compound & space group & method & result \\
\hline
Fe6OF11 & P1 & r²SCAN+U & DOS effective mass m$_{d}$* of the conduction band 21 m₀; effective density of states for electrons at T = 300 K 2.4e+21 per cm³; energy separation to the next conduction band of the same spin 0.10 eV; energy of the opposite-spin conduction band minimum above the CBM 1.70 eV; hole density-of-states effective mass 28 m₀; hole effective density of states (Nv) at 300 K 3.8e+21 per cm³ \\
triclinic C$_{3}$H$_{9}$Li$_{2}$NO$_{7}$S & P-1 & r²SCAN+rVV10 & DOS effective mass m$_{d}$* of the conduction band 8.9 m₀; effective density of states for electrons at T = 300 K 6.6e+20 per cm³; ΔE to next CB 0.10 eV; effective mass (holes) 48 m₀; hole density-of-states effective mass 18 m₀; hole effective density of states (Nv) at 300 K 1.9e+21 per cm³ \\
trigonal Na$_{2}$CoCuH$_{6}$ & P-3m1 & DFT-r2SCAN & DOS effective mass m$_{d}$* of the conduction band 1.5 m₀; effective density of states for electrons at T = 300 K 4.4e+19 per cm³; ΔE to next CB 1.04 eV; effective mass (holes) 1.4 m₀; hole density-of-states effective mass 2.7 m₀; hole effective density of states (Nv) at 300 K 1.1e+20 per cm³ \\
alpha-V2O5 & Pmmn & r²SCAN+rVV10 & DOS effective mass m$_{d}$* of the conduction band 3.1 m₀; effective density of states for electrons at T = 300 K 1.4e+20 per cm³; ΔE to next CB 0.00 eV; effective mass (holes) 2.6 m₀; hole density-of-states effective mass 5.5 m₀; hole effective density of states (Nv) at 300 K 3.2e+20 per cm³ \\
SrCaP2 & P-62m & r²SCAN+rVV10 & DOS effective mass m$_{d}$* of the conduction band 0.73 m₀; effective density of states for electrons at T = 300 K 1.6e+19 per cm³; ΔE to next CB 0.06 eV; effective mass (holes) 0.60 m₀; hole density-of-states effective mass 0.95 m₀; hole effective density of states (Nv) at 300 K 2.3e+19 per cm³ \\
monoclinic C$_{2}$H$_{10}$F$_{7}$N$_{2}$Ta & C2/c & r²SCAN+rVV10 & DOS effective mass m$_{d}$* of the conduction band 31 m₀; effective density of states for electrons at T = 300 K 4.2e+21 per cm³; ΔE to next CB 0.00 eV; effective mass (holes) 12 m₀; hole density-of-states effective mass 9.4 m₀; hole effective density of states (Nv) at 300 K 7.2e+20 per cm³ \\
PdSe2O5 & C2/c & r²SCAN+rVV10 & DOS effective mass m$_{d}$* of the conduction band 4.7 m₀; effective density of states for electrons at T = 300 K 2.5e+20 per cm³; ΔE to next CB 0.83 eV; effective mass (holes) 2.5 m₀; hole density-of-states effective mass 7.0 m₀; hole effective density of states (Nv) at 300 K 4.6e+20 per cm³ \\
monoclinic AgTaO$_{2}$F$_{2}$ & P2$_{1}$/m & DFT-r2SCAN & DOS effective mass m$_{d}$* of the conduction band 0.91 m₀; effective density of states for electrons at T = 300 K 2.2e+19 per cm³; ΔE to next CB 0.17 eV; effective mass (holes) 5.6 m₀; hole density-of-states effective mass 7.9 m₀; hole effective density of states (Nv) at 300 K 5.6e+20 per cm³ \\
Sr5Ru4O15 & P-3c1 & DFT-r2SCAN & DOS effective mass m$_{d}$* of the conduction band 11 m₀; effective density of states for electrons at T = 300 K 9.8e+20 per cm³; energy separation to the next conduction band of the same spin 0.00 eV; effective mass (holes) 4.5 m₀; hole density-of-states effective mass 8.0 m₀; hole effective density of states (Nv) at 300 K 5.7e+20 per cm³ \\
Rb5KO3 & P2/m & r²SCAN+rVV10 & DOS effective mass m$_{d}$* of the conduction band 0.37 m₀; effective density of states for electrons at T = 300 K 5.7e+18 per cm³; ΔE to next CB 0.80 eV; effective mass (holes) 5.2 m₀; hole density-of-states effective mass 6.1 m₀; hole effective density of states (Nv) at 300 K 3.8e+20 per cm³ \\
monoclinic RbGa(SeO$_{4}$)$_{2}$ & C2/m & DFT-r2SCAN & DOS effective mass m$_{d}$* of the conduction band 0.59 m₀; effective density of states for electrons at T = 300 K 1.1e+19 per cm³; ΔE to next CB 1.40 eV; effective mass (holes) 3.5 m₀; hole density-of-states effective mass 4.5 m₀; hole effective density of states (Nv) at 300 K 2.4e+20 per cm³ \\
trigonal MnS$_{2}$ & P-3m1 & r²SCAN+rVV10 & DOS effective mass m$_{d}$* of the conduction band 3.5 m₀; effective density of states for electrons at T = 300 K 1.6e+20 per cm³; energy separation to the next conduction band of the same spin 0.09 eV; effective mass (holes) 0.62 m₀; hole density-of-states effective mass 1.2 m₀; hole effective density of states (Nv) at 300 K 3.2e+19 per cm³ \\
rubidium potassium titanium bromide (RbK2TiBr6) & P1 & r²SCAN+U+rVV10 & DOS effective mass m$_{d}$* of the conduction band 9.3 m₀; effective density of states for electrons at T = 300 K 7.1e+20 per cm³; energy separation to the next conduction band of the same spin 0.04 eV; energy of the opposite-spin conduction band minimum above the CBM 0.67 eV; effective mass (holes) 16 m₀; hole density-of-states effective mass 8.4 m₀ \\
MgV3O(PO4)3 & P21/m & r²SCAN+U & DOS effective mass m$_{d}$* of the conduction band 14 m₀; effective density of states for electrons at T = 300 K 1.4e+21 per cm³; energy separation to the next conduction band of the same spin 0.00 eV; energy of the opposite-spin conduction band minimum above the CBM 0.49 eV; effective mass (holes) 5.8 m₀; hole density-of-states effective mass 5.2 m₀ \\
orthorhombic Fr$_{2}$Li$_{2}$HfTe$_{4}$ & C222 & r²SCAN+rVV10 & DOS effective mass m$_{d}$* of the conduction band 1.2 m₀; effective density of states for electrons at T = 300 K 3.4e+19 per cm³; ΔE to next CB 0.23 eV; effective mass (holes) 0.82 m₀; hole density-of-states effective mass 0.80 m₀; hole effective density of states (Nv) at 300 K 1.8e+19 per cm³ \\
CuGaI4 & I-4 & r²SCAN+rVV10 & DOS effective mass m$_{d}$* of the conduction band 0.91 m₀; effective density of states for electrons at T = 300 K 2.2e+19 per cm³; ΔE to next CB 1.68 eV; effective mass (holes) 1.7 m₀; hole density-of-states effective mass 3.8 m₀; hole effective density of states (Nv) at 300 K 1.9e+20 per cm³ \\
tetragonal CsTbSe$_{4}$ & P4/nbm & r²SCAN+rVV10 & DOS effective mass m$_{d}$* of the conduction band 1.9 m₀; effective density of states for electrons at T = 300 K 6.4e+19 per cm³; ΔE to next CB 0.34 eV; effective mass (holes) 0.46 m₀; hole density-of-states effective mass 1.1 m₀; hole effective density of states (Nv) at 300 K 3e+19 per cm³ \\
LaPrCr2O8 & I-4m2 & r²SCAN+U & DOS effective mass m$_{d}$* of the conduction band 7.9 m₀; effective density of states for electrons at T = 300 K 5.6e+20 per cm³; energy separation to the next conduction band of the same spin 0.79 eV; energy of the opposite-spin conduction band minimum above the CBM 0.02 eV; effective mass (holes) 4.6 m₀; hole density-of-states effective mass 3.1 m₀ \\
MgTe & I4/m & r²SCAN+rVV10 & DOS effective mass m$_{d}$* of the conduction band 0.25 m₀; effective density of states for electrons at T = 300 K 3.2e+18 per cm³; ΔE to next CB 0.80 eV; effective mass (holes) 0.87 m₀; hole density-of-states effective mass 1.4 m₀; hole effective density of states (Nv) at 300 K 4.3e+19 per cm³ \\
monoclinic NaSn(CO$_{3}$)(PO$_{4}$) & P2$_{1}$/m & DFT-r2SCAN & DOS effective mass m$_{d}$* of the conduction band 0.70 m₀; effective density of states for electrons at T = 300 K 1.5e+19 per cm³; ΔE to next CB 0.88 eV; effective mass (holes) 40 m₀; hole density-of-states effective mass 30 m₀; hole effective density of states (Nv) at 300 K 4.1e+21 per cm³ \\
CaAuF4 & I4/mcm & DFT-r2SCAN & DOS effective mass m$_{d}$* of the conduction band 31 m₀; effective density of states for electrons at T = 300 K 4.4e+21 per cm³; energy separation to the next conduction band of the same spin 0.00 eV; hole density-of-states effective mass 27 m₀; hole effective density of states (Nv) at 300 K 3.5e+21 per cm³; splitting between the top valence band and the next same-spin band 0.00 eV \\
triclinic CsCuMnBr$_{6}$ & P1 & r²SCAN+U+rVV10 & DOS effective mass m$_{d}$* of the conduction band 8.7 m₀; effective density of states for electrons at T = 300 K 6.4e+20 per cm³; energy separation to the next conduction band of the same spin 0.35 eV; effective mass (holes) 5.4 m₀; hole density-of-states effective mass 9.6 m₀; hole effective density of states (Nv) at 300 K 7.5e+20 per cm³ \\
orthorhombic MnGa$_{2}$O$_{4}$ & Imma & r²SCAN+U & DOS effective mass m$_{d}$* of the conduction band 0.27 m₀; effective density of states for electrons at T = 300 K 3.5e+18 per cm³; energy separation to the next conduction band of the same spin 2.58 eV; effective mass (holes) 2.2 m₀; hole density-of-states effective mass 5.6 m₀; hole effective density of states (Nv) at 300 K 3.3e+20 per cm³ \\
C13H17FO3S & P21 & r²SCAN+rVV10 & DOS effective mass m$_{d}$* of the conduction band 9.6 m₀; effective density of states for electrons at T = 300 K 7.5e+20 per cm³; ΔE to next CB 0.00 eV; effective mass (holes) 11 m₀; hole density-of-states effective mass 6.3 m₀; hole effective density of states (Nv) at 300 K 4e+20 per cm³ \\